Simulation summary

According to ωB97X-D3(BJ), gaseous SiCl3(OiPr)⁺ (doublet, cation of: trichloro(isopropoxy)silane) has a largest ∠Cl–Si–O of 107 deg.